DFT results

According to HSE, Nb2Fe3Sn2 [R3m] has a mass density of 9.208 g/cm^3, a ⟨dNN⟩ of 2.558 angstrom, a lattice parameter along the a axis of 4.237 angstrom, a lattice constant c of 20.55 angstrom and an average distance from the Fe site to its first coordination shell of 2.718 angstrom.
At the r2SCAN+D3(BJ) level, C16H4Cl4P4 [P-1] shows a mass density of 1.871 g/cm^3, a ⟨dNN⟩ of 1.402 angstrom, a lattice parameter along the a axis of 6.314 angstrom, a b-axis lattice constant of 6.612 angstrom, a lattice constant c of 10.38 angstrom and a mean P-site bond distance (CN = 2) of 1.745 angstrom.
At the HSE06+D3 level, Sr2SOCl2 [C2] shows a mass density of 3.305 g/cm^3, a ⟨dNN⟩ of 2.351 angstrom, a lattice parameter along the a axis of 7.675 angstrom, a b-axis lattice constant of 4.863 angstrom, a lattice constant c of 7.920 angstrom and a lattice angle β of the conventional cell of 90.54 degrees.
According to r²SCAN, Sc2NaInSe4 [P2/m] has a mass density of 4.618 g/cm^3, a ⟨dNN⟩ of 2.821 angstrom, a lattice parameter along the a axis of 6.814 angstrom, a b-axis lattice constant of 3.930 angstrom, a lattice constant c of 7.647 angstrom and a lattice angle β of the conventional cell of 107.3 degrees.
According to r²SCAN, NiTa2O6 [Cmmm] (remark: not the ground state) has a mass density of 8.394 g/cm^3, a ⟨dNN⟩ of 1.952 angstrom, a lattice parameter along the a axis of 6.594 angstrom, a b-axis lattice constant of 6.675 angstrom, a lattice constant c of 9.287 angstrom and a mean Ni-site bond distance (CN = 6) of 2.081 angstrom.
At the r2SCAN+D3(BJ) level, HfZr2S6 [P-31m] shows a mass density of 4.532 g/cm^3, a ⟨dNN⟩ of 2.541 angstrom, a lattice parameter along the a axis of 6.327 angstrom, a lattice constant c of 5.847 angstrom and a mean Zr-site bond distance (CN = 6) of 2.562 angstrom.
According to GGA-PBEsol, MgHg4Se2Te3 [I-4m2] has a mass density of 7.079 g/cm^3, a ⟨dNN⟩ of 2.727 angstrom, a lattice parameter along the a axis of 4.511 angstrom, a lattice constant c of 31.52 angstrom and a mean Mg-site bond distance (CN = 4) of 2.776 angstrom.
At the GGA-PBEsol level, RbFeCl3 [Pm-3m] (uniaxial strain ∥ [001]: -1.5%) shows a mass density of 3.613 g/cm^3, a ⟨dNN⟩ of 2.615 angstrom, a minimum distance from Rb to its nearest neighbors of 3.416 angstrom, a longest Rb bond length in the first coordination shell of 3.449 angstrom and an average transverse strain of 0.459 %.
At the r²SCAN level, Hf2CAs [P63/mmc] shows a mass density of 11.64 g/cm^3, a ⟨dNN⟩ of 2.435 angstrom, a lattice parameter along the a axis of 3.448 angstrom, a lattice constant c of 12.30 angstrom and a mean As-site bond distance (CN = 6) of 2.712 angstrom.
At the r2SCAN+D3(BJ) level, C3H7NO2Se [P212121] shows a mass density of 2.080 g/cm^3, a ⟨dNN⟩ of 1.165 angstrom, a lattice parameter along the a axis of 5.403 angstrom, a b-axis lattice constant of 8.251 angstrom, a lattice constant c of 12.04 angstrom and an average distance from the Se site to its first coordination shell of 1.484 angstrom.
According to r²SCAN, La6Sn3Se2 [I4/mmm] has a mass density of 5.574 g/cm^3, a ⟨dNN⟩ of 2.962 angstrom, a lattice parameter along the a axis of 5.453 angstrom, a lattice constant c of 27.00 angstrom and a mean Se-site bond distance (CN = 5) of 2.844 angstrom.
At the HSE level, SrLa2TiO6 [R-3] shows a mass density of 5.765 g/cm^3, a ⟨dNN⟩ of 2.101 angstrom, a lattice parameter along the a axis of 6.025 angstrom, a lattice constant c of 14.00 angstrom and a mean Ti-site bond distance (CN = 6) of 1.976 angstrom.
According to r²SCAN, MnCo2B4 [Immm] has a mass density of 6.751 g/cm^3, a ⟨dNN⟩ of 1.897 angstrom, a lattice parameter along the a axis of 2.934 angstrom, a b-axis lattice constant of 2.954 angstrom, a lattice constant c of 12.26 angstrom and a mean Mn-site bond distance (CN = 12) of 2.282 angstrom.
At the GGA-PBEsol level, TeSe [P63/mmc] shows a mass density of 6.881 g/cm^3, a ⟨dNN⟩ of 2.979 angstrom, a lattice parameter along the a axis of 3.752 angstrom, a lattice constant c of 8.179 angstrom and a shortest interatomic distance involving Te of 2.979 angstrom.
At the GGA-PBEsol level, Au3Sc3S3Te2Se [Cm] shows a mass density of 7.011 g/cm^3, a ⟨dNN⟩ of 2.492 angstrom, a lattice parameter along the a axis of 6.749 angstrom, a b-axis lattice constant of 14.28 angstrom, a lattice constant c of 5.728 angstrom and a lattice angle β of the conventional cell of 97.08 degrees.
According to r²SCAN, Ag2HgGeS2Te2 [Ama2] has a mass density of 6.091 g/cm^3, a ⟨dNN⟩ of 2.477 angstrom, a lattice parameter along the a axis of 8.636 angstrom, a b-axis lattice constant of 8.778 angstrom and a lattice constant c of 11.63 angstrom.